crystal & symmetry & method & remark & result \\
\hline
cubic Ba1 O3 W1 & Pm-3m & r²SCAN & - & average volume per atom 13.3 Å^3/atom \\
monoclinic O5 Sc1 Ti2 & Cc & a test of r²SCAN+U's magnetic order (no splitting calculated) & not an altermagnet & average altermagnetic spin splitting (HSE06) 0.000 eV \\
GeV2O5 & C2/c & r²SCAN & not an altermagnet & maximum spin polarization of the current over all directions 0.00 %; maximal altermagnetic spin-splitting energy 0.00 eV; avg. altermagnetic splitting ΔE_avg 0.000 eV \\
hexagonal Hf1 Os3 Si2 Zr3 & P-62m & r²SCAN & - & formation energy from the elements -0.71 eV atom⁻¹ \\